formula & space group & case & functional & electronic DOS in a window of about ±0.4 eV centered on the Fermi energy [states/eV per atom] \\
\hline
SrLaPt2P2 & P-3m1 & - & PBEsol & 0.344 \\
BiNiTe & Pmn2_1, no. 31 & substitutional Al on the Ni site, 1/8 substitution & HSE06 & 0.373 \\